DFT results

crystal	space group	system	method	remark	result
TaNbO₅	P2/m, #10	-	SevenNet-l3i5 (machine-learned potential)	-	mean atomic volume 18.4 Å^3/atom
Cd₂SnGeO₆	R3, #146	under 4 GPa pressure	MACE-MPA-0 (machine-learned potential)	-	mean atomic volume 12.3 Å^3/atom
BiSb₃S₂Te₄	R3m, #160	+2.4% isotropic strain within the (001) plane	HSE06	doubtful: the gap is so narrow that the bands may be crossed or inverted	calculated energy gap 0.12 eV
Fe₂IrPd	P4/mmm, #123	-1.6% isotropic strain within the (001) plane	revPBE	-	maximum atom-resolved spin moment 2.876 μB